Simulation summary

Crystal, Case, Functional, Remark, Result
free pair of neutral lutetium and gold atoms, "lowest electronic state found, unrestricted calculation", scalar-relativistic ωB97M-V, unlike r2SCAN's, twice the total spin projection (2S_z) at 0.45 Å 0.00; twice the total spin projection (2S_z) at 0.6 Å 2; twice the total spin projection (2S_z) at 1.5 Å 0.00
free pair of neutral nickel and germanium atoms, "lowest electronic state found, unrestricted calculation", scalar-relativistic CCSD(T), unlike r2SCAN's, twice the total spin projection (2S_z) at 0.8 Å 0.00; twice the total spin projection (2S_z) at 1.2 Å 0.00; twice the total spin projection (2S_z) at 1.3 Å 0.00
free pair of neutral zinc and zirconium atoms, "lowest electronic state found, unrestricted calculation", scalar-relativistic MP2, unlike r2SCAN's, twice the total spin projection (2S_z) at 1.3 Å 0.00; twice the total spin projection (2S_z) at 1.4 Å 0.00; twice the total spin projection (2S_z) at 1.5 Å 0.00; twice the total spin projection (2S_z) at 1.6 Å 0.00
an isolated pair of neutral N and Lu atoms, "lowest electronic state found, spin-unrestricted", scalar-relativistic ωB97M-V, unlike r2SCAN's, twice the total spin projection (2S_z) at 0.2 Å 2; twice the total spin projection (2S_z) at 0.25 Å 2; twice the total spin projection (2S_z) at 0.3 Å 2; twice the total spin projection (2S_z) at 0.35 Å 2; twice the total spin projection (2S_z) at 0.4 Å 2; twice the total spin projection (2S_z) at 0.45 Å 2
an isolated pair of neutral Se and Hf atoms, "lowest electronic state found, spin-unrestricted", scalar-relativistic CCSD(T), unlike r2SCAN's, twice the total spin projection (2S_z) at 0.9 Å 0.00; twice the total spin projection (2S_z) at 1.3 Å 2; twice the total spin projection (2S_z) at 1.4 Å 0.00
free pair of neutral helium and zirconium atoms, "lowest electronic state found, unrestricted calculation", scalar-relativistic r2SCAN, -, twice the total spin projection (2S_z) at 0.3 Å 4; twice the total spin projection (2S_z) at 0.35 Å 4; twice the total spin projection (2S_z) at 0.4 Å 4; twice the total spin projection (2S_z) at 0.45 Å 4; twice the total spin projection (2S_z) at 0.5 Å 4; twice the total spin projection (2S_z) at 0.6 Å 4
free pair of neutral argon and bismuth atoms, "lowest electronic state found, unrestricted calculation", scalar-relativistic Hartree-Fock, unlike r2SCAN's, twice the total spin projection (2S_z) at 0.6 Å 5; twice the total spin projection (2S_z) at 2.4 Å 3
free pair of neutral lithium and tungsten atoms, "lowest electronic state found, unrestricted calculation", scalar-relativistic r2SCAN, -, twice the total spin projection (2S_z) at 0.4 Å 1; twice the total spin projection (2S_z) at 0.45 Å 1; twice the total spin projection (2S_z) at 0.5 Å 1; twice the total spin projection (2S_z) at 0.6 Å 1; twice the total spin projection (2S_z) at 0.7 Å 1; twice the total spin projection (2S_z) at 0.8 Å 1